Simulation summary

Formula	Symmetry	Method	Effective longitudinal optical phonon frequency [meV]
PrHo3S6	P21/m	r2SCAN	37